Calculated properties

| Crystal | Space group | System | Method | Result |
|---|---|---|---|---|
| Sc2NbVO8 | #119 | fixed Y2NbVO8 cell | HSE06 | theoretical minimum direct energy gap 4.506 eV |
| Pb3S2Se | #15 | - | PBEsol | theoretical minimum direct energy gap 0.196 eV |
| ordered Ge0.375Sn0.375Si0.25 | #8 | +0.5% (001) biaxial strain | HSE06 | theoretical minimum direct energy gap 0.831 eV; strain-induced change in total energy 0.415 meV per atom; avg. in-plane stress (+ = tension) 0.575 GPa |
| Mg4Cd4Te3SSe4 | #1 | fixed Mg4Pb4Te3SSe4 cell | HSE06 | theoretical minimum direct energy gap 1.635 eV |